We ran LDA+SOC on Se1 Ti3 (space group Pm-3n) and found that its DOS within ~0.4 eV of E$_{F}$ is 1.349 states/eV per atom.

We ran r²SCAN on Si$_\text{P}$ in Ba1 O8 P2 Y1 (space group P-3m1) (on 1 of 6 sublattice sites) and found that its DOS within ~0.4 eV of E$_{F}$ is 0.785 states/eV per atom.

We ran HSE06 on a neutral Pd vacancy (next to 2 Au, 6 Pd and 4 Zn) in Pd5Au2Zn2 (space group C2/m) (36-atom cell) and found that its DOS within ~0.4 eV of E$_{F}$ is 0.288 states/eV per atom.

When Ag$_\text{Ni}$ in Ni1 P2 (space group Pnnm) (25% Ag doping) is calculated with HSE12, the DOS within ~0.4 eV of E$_{F}$ is 0.242 states/eV per atom.